First-principles data

PBEsol gives BiH6KMg (P3m1) a volume of 14.7 Å³/atom.
PBEsol gives O6Sr2TiZr (P4/mmm) a volume of 13.0 Å³/atom.
LDA gives Cl2Mn (C2/m) (-3% biaxial strain in the (001) plane) a volume of 19.8 Å³/atom.
PBE gives CoGe2NiTi2 (Pmn2_1) (+1.2% biaxial strain in the (001) plane) a volume of 14.1 Å³/atom.
MACE-MPA-0 (machine-learned potential) predicts that Pb2ZrSnO6 (P4mm) has a volume of 14.8 Å³/atom.
PW91 predicts that Ga4Ni3Pt (R3) has a volume of 13.5 Å³/atom.
r2SCAN predicts that C5PbSi4 (I-4m2) has a volume of 11.7 Å³/atom.
GFN1-xTB (tight binding) gives ordered Si0.5Ge0.25Sn0.25 (R3m) a volume of 24.6 Å³/atom.